First-principles data

compound	symmetry	method	result
zinc-blende CdSe	-	DFT-r2SCAN	conduction band edge slope dE_c/dT at 300 K with fixed lattice parameters -0.13 meV/K; zero-point renormalization of the conduction band minimum at fixed lattice parameters -18 meV; CB edge energy shift ΔE_c at 300 K excluding lattice expansion -51 meV
Ba2 Ge1 Se4	P21/m	DFT-r2SCAN	valence band edge slope dE_v/dT at 300 K with fixed lattice parameters 0.30 meV/K; fixed-lattice zero-point renormalisation of the valence band edge 70 meV; valence band edge shift at 300 K (fixed lattice) 137 meV